First-principles data

Task: estimate the r2SCAN+rVV10 result for a bilayer of H-MoSTe (S-Mo-Te from the bottom) on H-MoSTe (Te-Mo-S from the bottom) with its upper layer shifted 5/6 of the cell's long diagonal from AbA AcA stacking (sites lettered from the bottom, anions in capitals, AbA BaB is at 1/3) (remark: not checked against measurements).
Answer: total energy relative to the AbA BaB configuration 46.36 meV per unit cell and interlayer separation measured between the facing planes of atoms 3.369 angstrom